1. Na6H2TeS (#121): r²SCAN+rVV10 formation energy -0.80 eV per atom
2. YNiSb2 (#129): r²SCAN+rVV10 formation energy -0.77 eV per atom
3. Ba3Ca2Ge3 (I-42m): r2SCAN formation energy -0.62 eV per atom
4. K2ZnOS (Ima2): r2SCAN formation energy -1.34 eV per atom